Q: What does r²SCAN give for a (0001) thin film of silicon nitride (thickness ~7 Å, Sb replacing the outermost N atoms)?
A: The VBM depth below vacuum is 5.43 eV.

Task: estimate the r2SCAN+D3(BJ) result for Br substituting for Te (next to 3 Sb) in InSbSTe2 (R3m) (1 in 14).
Answer: lattice constant a 4.196 Å, unit-cell parameter c 29.25 Å, avg. dopant–NN distance (3 neighbors) 3.134 Å and change in average atomic volume 3.016 %

Q: What does PBE give for the (11-20) face of B$_{2}$NP (No. 156) (4.3 Å thick film)?
A: The CBM depth below vacuum is 5.22 eV.

Task: estimate the rev-vdW-DF2 result for a neutral O vacancy (next to 4 Ge) in ordered Sn$_{0.5}$Ge$_{0.5}$O (No. 129) (32-atom supercell).
Answer: theoretical widest DOS gap near the Fermi level E$_{F}$ 0.265 eV and theoretical highest occupied to lowest unoccupied eigenvalue gap 0.223 eV

Task: estimate the PBE result for the (10-10) face of PbCdTe$_{2}$ (No. 166) (7.8 Å thick film).
Answer: VBM depth below vacuum 4.91 eV

Task: estimate the r²SCAN result for neutral antisite Na on the Lu sublattice in LuNaSSe (No. 109) (32-atom supercell) (remark: doubtful: the moment doesn't fit the electron count, so bands are partly filled on this k-mesh).
Answer: net spin magnetisation per cell 1.359 μB and maximum local spin moment 0.167 μB

Task: estimate the PBE+D3(BJ) result for ordered HfTe$_{1.5}$Se$_{0.5}$ (No. 156).
Answer: mean density of states in a window of roughly ±0.4 eV centred on E$_{F}$ 0.263 states/eV per atom

Q: What does r²SCAN give for Na on the Hf site in HfTi$_{2}$N$_{3}$ (No. 164) (1 out of 4)?
A: The lattice constant a is 3.075 Å, the unit-cell parameter c is 7.457 Å, the avg. dopant–NN distance (6 neighbors) is 2.270 Å and the change in average atomic volume is -0.646 %.

Q: What does PBEsol give for neutral antisite P on the Ga sublattice (next to 3 As and 1 P) in ordered Ga$_{0.75}$Al$_{0.25}$P$_{0.5}$As$_{0.5}$ (No. 160) (32 atoms per supercell, pure elements as reference) (remark: doubtful)?
A: The formation energy is 2.25 eV.

Task: estimate the PBE result for P on the S site in Hf$_{2}$CS (No. 166) (1 out of 7).
Answer: lattice constant a 3.411 Å, unit-cell parameter c 17.99 Å, avg. dopant–NN distance (6 neighbors) 2.649 Å and change in average atomic volume 0.063 %

Task: estimate the LDA result for tantala (No. 59).
Answer: theoretical energy band gap 2.06 eV
In experiments on Ta2O5 (phase not stated), the band gap is 3.85 eV (crystalline).

Q: What does PBE give for the (100) face of ordered Sr$_{0.5}$Ca$_{0.5}$TiO$_{3}$ (No. 121) (10.9 Å thick film)?
A: The surface energy σ is 0.81 J/m^2.